Computed values

formula; space group; case; method; remark; result
silicon (Si); -; As_Si–Se_Si pair, charge-state-specific ground-state geometry; DD-r²SCAN; -; "relaxation volume (charge state +1, electron reservoir at the VBM) 8.8 Å3; charge-state +1 relaxation volume, Fermi level pinned to the conduction band edge 6.1 Å3; rate of change of the formation energy with equibiaxial tensile strain in (001), charge +1, Fermi level at the top of the valence band -69 meV/%; strain derivative of the defect formation energy for uniaxial stress along [110] (tensile strain positive), charge state +1, EF at the VBM, minimum over defect orientations -82 meV/%; maximum strain derivative of the defect formation energy over orientations, uniaxial tension along [110], charge state +1, Fermi level at the VBM 18 meV/%"
hexagonal germanium oxide; -; N_O–N_O pair, charge-state-specific ground-state geometry; r2SCAN; not checked against measurements; "relaxation volume (charge state +1, electron reservoir at the VBM) -19.8 Å3; charge-state +1 relaxation volume, Fermi level pinned to the conduction band edge -13.1 Å3"
HfSiO4; I41/amd; P on Si's site next to Y on Hf's site, in its lowest form at each charge; HSE06; not checked against measurements; "relaxation volume (charge state +1, electron reservoir at the VBM) 8.0 Å3; charge-state +1 relaxation volume, Fermi level pinned to the conduction band edge 11.9 Å3"
cuprite (dicopper oxide); -; point defect Kᵢ, most stable configuration on the diffusion path; HSE06; "a rival form or path lies close; not checked against measurements"; "relaxation volume (charge state +1, electron reservoir at the VBM) 24.7 Å3; charge-state +1 relaxation volume, Fermi level pinned to the conduction band edge 28.5 Å3"
hafnium mononitride (HfN); Fm3̄m; Br trapped at a vacancy of Hf, Br adjacent to 6 N and 4 Hf; r2SCAN; rough, from a coarse k-mesh; relaxation volume 11.1 Å3
β-silicon nitride; P6₃/m; Ge_Si–Hf_Si pair, charge-state-specific ground-state geometry; HSE06; "the pair may not be bound; not checked against measurements"; "relaxation volume of the defect with charge 0 16.2 Å3; rate of change of formation energy with (001) in-plane biaxial tensile strain at charge 0 -337 meV/%; rate of change of the formation energy with uniaxial-stress tensile strain along [100], q = 0, lowest value over orientations -151 meV/%; strain sensitivity of the defect formation energy under [100] uniaxial tensile stress, signed maximum over orientations (q = 0) -69 meV/%"
gallium(III) nitride (GaN); -; Mn_Ga–P_N pair, charge-state-specific ground-state geometry; DD-r²SCAN; not checked against measurements; "relaxation volume (charge state +2, electron reservoir at the VBM) 12.7 Å3; charge-state +2 relaxation volume, Fermi level pinned to the conduction band edge 24.7 Å3; rate of change of the formation energy with equibiaxial tensile strain in (001), charge +2, Fermi level at the top of the valence band -329 meV/%; formation energy strain slope, uniaxial tension ∥ [100], q = +2, EF − E_VBM = 0 -111 meV/%"
beta-gallia; -; Ca_Ga–Fe_Ga pair, charge-state-specific ground-state geometry; DD-r²SCAN; not checked against measurements; relaxation volume of the defect with charge 0 11.2 Å3